Q: What does PBEsol+DMFT give for spinel MgTi₂O₄ (biaxially strained by +3% in the (110) plane, cell otherwise fixed)?
A: The largest lasting moment of a d shell in the paramagnet is 0.626 μB, the largest instantaneous moment of a d shell is 1.381 μB and the mass enhancement of the quasiparticles is 2.019.

Q: What does PBEsol+DMFT give for IrRu₃ (space group P6₃/mmc, #194)?
A: The largest lasting moment of a d shell in the paramagnet is 0.070 μB, the largest instantaneous moment of a d shell is 1.580 μB and the mass enhancement of the quasiparticles is 1.147.

Task: estimate the PBEsol+DMFT result for TaWNi (space group Ima2, #46).
Answer: largest lasting moment of a d shell in the paramagnet 0.043 μB, largest instantaneous moment of a d shell 1.090 μB and mass enhancement of the quasiparticles 1.067

Task: estimate the PBEsol+DMFT result for NbIrSi (space group F4̄3m, #216).
Answer: largest lasting moment of a d shell in the paramagnet 0.041 μB and largest instantaneous moment of a d shell 1.683 μB

Q: What does PBEsol+DMFT give for Mg₂Nb₂Zr (space group I4/mmm, #139)?
A: The largest lasting moment of a d shell in the paramagnet is 0.152 μB, the largest instantaneous moment of a d shell is 1.795 μB and the mass enhancement of the quasiparticles is 1.102.

Task: estimate the PBEsol+DMFT result for Sr₂K₂NiO₂Se₂ (space group I4/mmm, #139).
Answer: largest lasting moment of a d shell in the paramagnet 1.861 μB and largest instantaneous moment of a d shell 1.900 μB

Task: estimate the PBEsol+DMFT result for 1T-NbSe₂.
Answer: largest lasting moment of a d shell in the paramagnet 0.157 μB, largest instantaneous moment of a d shell 1.707 μB and mass enhancement of the quasiparticles 1.127

Task: estimate the PBEsol+DMFT result for CoSn₂ (space group Fm3̄m, #225).
Answer: largest lasting moment of a d shell in the paramagnet 0.123 μB, largest instantaneous moment of a d shell 1.335 μB and mass enhancement of the quasiparticles 1.247

Task: estimate the PBEsol+DMFT result for Sc₃PdNi₂ (space group P4/mmm, #123).
Answer: largest lasting moment of a d shell in the paramagnet 0.062 μB, largest instantaneous moment of a d shell 1.009 μB and mass enhancement of the quasiparticles 1.116

Q: What does PBEsol+DMFT give for CrAuSe₄ (space group P2/m, #10)?
A: The largest lasting moment of a d shell in the paramagnet is 3.252 μB and the largest instantaneous moment of a d shell is 3.471 μB.

Q: What does PBEsol+DMFT give for V₂Cu₃Pd₃ (space group C222, #21) (remark: not the ground state)?
A: The largest lasting moment of a d shell in the paramagnet is 1.888 μB, the largest instantaneous moment of a d shell is 2.579 μB and the mass enhancement of the quasiparticles is 2.881.

Task: estimate the PBEsol+DMFT result for HfTaWMo (space group Pm) (on the lattice of TiTaWMo).
Answer: largest lasting moment of a d shell in the paramagnet 0.068 μB, largest instantaneous moment of a d shell 1.733 μB and mass enhancement of the quasiparticles 1.023

Q: What does PBEsol+DMFT give for MoCu₂Ni (space group P4/mmm, #123)?
A: The largest lasting moment of a d shell in the paramagnet is 0.624 μB, the largest instantaneous moment of a d shell is 1.909 μB and the mass enhancement of the quasiparticles is 1.384.

Task: estimate the PBEsol+DMFT result for Y₂ZnCo₃ (space group R3̄m, #166).
Answer: largest lasting moment of a d shell in the paramagnet 0.386 μB, largest instantaneous moment of a d shell 1.469 μB and mass enhancement of the quasiparticles 1.613

Q: What does PBEsol+DMFT give for RhPI₂ (space group P3m1, #156)?
A: The largest lasting moment of a d shell in the paramagnet is 0.000 μB and the largest instantaneous moment of a d shell is 1.151 μB.

Task: estimate the PBEsol+DMFT result for Na2MnSnCl6 (space group R3).
Answer: largest lasting moment of a d shell in the paramagnet 4.873 μB and largest instantaneous moment of a d shell 4.886 μB

Task: estimate the PBEsol+DMFT result for Pd₃TeS₃Se₂ (space group Cm, #8).
Answer: largest lasting moment of a d shell in the paramagnet 0.046 μB, largest instantaneous moment of a d shell 0.977 μB and mass enhancement of the quasiparticles 1.034

Task: estimate the PBEsol+DMFT result for Fe (space group Fm3̄m, #225).
Answer: largest lasting moment of a d shell in the paramagnet 0.616 μB, largest instantaneous moment of a d shell 1.918 μB and mass enhancement of the quasiparticles 1.896

Q: What does PBEsol+DMFT give for TaRu₂ (space group P6₃/mmc, #194)?
A: The largest lasting moment of a d shell in the paramagnet is 0.098 μB, the largest instantaneous moment of a d shell is 1.520 μB and the mass enhancement of the quasiparticles is 1.120.

Q: What does PBEsol+DMFT give for CoAlSb (space group F4̄3m, #216)?
A: The largest lasting moment of a d shell in the paramagnet is 0.095 μB, the largest instantaneous moment of a d shell is 1.294 μB and the mass enhancement of the quasiparticles is 1.214.

Task: estimate the PBEsol+DMFT result for MnSb2 (space group I4/mcm).
Answer: largest lasting moment of a d shell in the paramagnet 3.216 μB and largest instantaneous moment of a d shell 3.444 μB

Task: estimate the PBEsol+DMFT result for Ni₂Ga₂Sn (space group P3̄m1, #164).
Answer: largest lasting moment of a d shell in the paramagnet 0.020 μB, largest instantaneous moment of a d shell 0.953 μB and mass enhancement of the quasiparticles 1.123

Q: What does PBEsol+DMFT give for Hf₃MoN (space group Pm3̄m, #221)?
A: The largest lasting moment of a d shell in the paramagnet is 0.138 μB, the largest instantaneous moment of a d shell is 1.809 μB and the mass enhancement of the quasiparticles is 1.063.

Task: estimate the PBEsol+DMFT result for TiS₂ (space group Pca2₁, #29) (cell parameters taken from HfS₂).
Answer: largest lasting moment of a d shell in the paramagnet 0.000 μB and largest instantaneous moment of a d shell 1.455 μB